Computed values

r2SCAN predicts that the Os/ZnS(001) interface has an interface energy of 2.40 J/m². r²SCAN+rVV10 gives hexagonal Dy(10$\bar{1}$0) on tetragonal AlGaAs$_2$(100) [zincblende (110)] a minimum distance across the interface d$_{min}$ of 2.70 angstrom and a dipole potential step across the interface of -1.10 eV. r2SCAN predicts that RaZnO$_2$ (#152) has a mass per unit volume of 7.57 g/cm³, an energy above the lowest-energy combination of other phases of -17 meV atom⁻¹ and a cohesive energy per atom of 4.31 eV/atom. r²SCAN+rVV10 with HSE06 band edges gives Re(0001)/HfSiO$_4$(100) an electron injection barrier of 2.81 eV. r²SCAN+rVV10 predicts that hexagonal Hf(10$\bar{1}$1) on tetragonal CdSnAs$_2$(110) (remark: this method failed a lab check: work of separation) has a work of interfacial separation of 2.57 J/m². r²SCAN+rVV10 with HSE06 band edges predicts that P63/mmc Mg(10-10) on P63mc GaN(10-10) (remark: this method failed a lab check: a barrier's change between two metals on one substrate) has an electron injection barrier of 1.47 eV and a hole injection barrier of 1.73 eV. When Mg on GaN is measured, the Schottky barrier for electrons is 0.77 eV (ion sputtered and annealed surface, XPS) and the Schottky barrier for holes is 1.92 eV (ion sputtered and annealed surface, XPS). r²SCAN+rVV10 predicts that cubic MgAl$_2$O$_4$(111) on trigonal MgAl$_2$C$_2$(0001) has a work of interfacial separation of 2.02 J/m², a minimum distance across the interface d$_{min}$ of 1.91 angstrom and a dipole potential step across the interface of -2.54 eV. r²SCAN+rVV10 predicts that bcc Nb(110) on rhombohedral CaCO$_3$(0001) (remark: this method failed a lab check: work of separation) has a work of interfacial separation of 1.41 J/m².